{"compound": "3C-SiC", "space_group": "No. 216", "system": "P substituting for Si (P_{Si}), q = +1, defect density 1×10²⁰ cm⁻³, without phonon-carrier scattering", "method": "r2SCAN + T-matrix and Boltzmann transport", "remark": "this method missed its lab check on dopants that give free carriers; the defect's scattering is probably a little low", "lattice thermal conductivity at 300 K (with only the defect's force-constant change) [W/(m K)]": 476}